With DFT (PBEsol), we obtain for Cd3Ga2O6 (space group R3m) a K0 of 134 GPa. Calculations on R8 Ge (space group R-3) with DFT (PBE) yield a DOS within ~0.2 eV of EF of 0.141 states/eV per atom and a ΔE relative to P63/mmc of 132.8 meV atom⁻¹.